Calculations on H$_8$Mg$_4$PdPt [Cmmm] with PBEsol (remark: doubtful: it relaxed to a cell whose proportions differ from the given one's by over 8%) yield a ΔE$_f$ of -0.29 eV atom⁻¹.

With PBEsol, we obtain for Co$_3$CuS$_4$Y$_8$ [Cm] a ΔE$_f$ of -1.19 eV atom⁻¹.

With LDA, we obtain for BeGeP$_4$SnZn [I$\bar{4}$] (remark: doubtful: it includes the strain energy of another functional's geometry) a ΔE$_f$ of -0.20 eV atom⁻¹.

Calculations on a 2D sheet of BrCoS [C2/m] (1-layer-thick film) with MACE-MPA-0 (machine-learned potential) (remark: doubtful: it includes the strain energy of another functional's geometry) yield a ΔE$_f$ of -0.46 eV atom⁻¹.

Calculations on Ir$_5$Nb$_3$Ta [Imm2] with TM (remark: doubtful: it includes the strain energy of another functional's geometry) yield a ΔE$_f$ of -0.51 eV atom⁻¹.

With LAK, we obtain for IrMo [Pmma] (remark: doubtful: it includes the strain energy of another functional's geometry) a ΔE$_f$ of -0.33 eV atom⁻¹.

With r2SCAN, we obtain for C$_2$TiV [P6$_3$/mmc] a ΔE$_f$ of -0.77 eV atom⁻¹.

Calculations on La$_5$O$_{12}$Ta$_2$ [C2/m] with HSE06 (remark: doubtful: it includes the strain energy of another functional's geometry) yield a ΔE$_f$ of -3.46 eV atom⁻¹.

With WC, we obtain for Co$_4$Cu$_3$Ni$_3$ [P3m1] (remark: doubtful: it includes the strain energy of another functional's geometry) a ΔE$_f$ of 0.06 eV atom⁻¹.

Calculations on InO$_4$W [P$\bar{3}$m1] with HSE06 yield a ΔE$_f$ of -1.86 eV atom⁻¹.

Calculations on Ti3Ru2Fe [P4/mmm] with r2SCAN+rVV10 (remark: doubtful: it includes the strain energy of another functional's geometry) yield a ΔE$_f$ of -0.63 eV atom⁻¹.

With r2SCAN, we obtain for Nb$_2$O$_8$TiW [Cmmm] a ΔE$_f$ of -2.69 eV atom⁻¹.